At the rev-vdW-DF2 level, CH3O adsorbed on O-precovered Mo(110) with 10.7 O atoms per nm² (slab area 1.12 × 10⁻¹⁴ cm² per cell) (remark: the layer rearranges into a lower form than its reference; the layer has a lower arrangement that the search missed) shows a sum of net atomic Bader charges over the adsorbate of -0.47 e, an adsorbate-induced work function change of -0.56 eV and a highest unscaled harmonic adsorbate frequency ω_max of 3056 cm⁻¹.